Computed values

Hf3ZrN4 (P4/mmm, No. 123) by LAK -> D(E) averaged from about 0.4 eV below to about 0.4 eV above EF 0.305 states/eV per atom
AuAg12In3 (Pmmm, No. 47), point defect Cd_Ag (site 5 of 5), dopant: Cd, 4.17% by DFT (PBEsol) -> D(E) averaged from about 0.4 eV below to about 0.4 eV above EF 0.282 states/eV per atom
Ti2ZrN3 (I4/mmm, No. 139) by DFT (PBEsol) -> D(E) averaged from about 0.4 eV below to about 0.4 eV above EF 0.397 states/eV per atom
Hf2TiC3 (Immm, No. 71) by WC -> D(E) averaged from about 0.4 eV below to about 0.4 eV above EF 0.158 states/eV per atom
CoAuSi2 (Pmn2_1, No. 31) by DFT (PBEsol) -> D(E) averaged from about 0.4 eV below to about 0.4 eV above EF 0.368 states/eV per atom
Ta3SiGe5 (C2) by DFT (PBE) -> D(E) averaged from about 0.4 eV below to about 0.4 eV above EF 0.313 states/eV per atom
nickel monosilicide (NiSi) (Pmmn, No. 59) by DFT (PBEsol) -> D(E) averaged from about 0.4 eV below to about 0.4 eV above EF 0.285 states/eV per atom
Hf5C2N3 (C2/m, No. 12), point defect W_Hf (site 3 of 3), dopant: W, 10% by DFT (PBE) -> D(E) averaged from about 0.4 eV below to about 0.4 eV above EF 0.237 states/eV per atom
Ti2CN (R-3m, No. 166), point defect V_Ti^0, cell size N_atoms = 28 by DFT-LDA -> D(E) averaged from about 0.4 eV below to about 0.4 eV above EF 0.217 states/eV per atom
Cu6SeS5 (P3m1, No. 156), point defect V_Cu^0 (site 1 of 6), cell size N_atoms = 36 by vdW-DF-cx -> D(E) averaged from about 0.4 eV below to about 0.4 eV above EF 0.391 states/eV per atom
TaNbTiN3 (P3, No. 143) by RPBE -> D(E) averaged from about 0.4 eV below to about 0.4 eV above EF 0.251 states/eV per atom
BaTaNb2O6 (Amm2, No. 38), point defect V_O^0 (next to 2 Nb and 2 Ta), cell size N_atoms = 30 by DFT-LDA -> D(E) averaged from about 0.4 eV below to about 0.4 eV above EF 0.343 states/eV per atom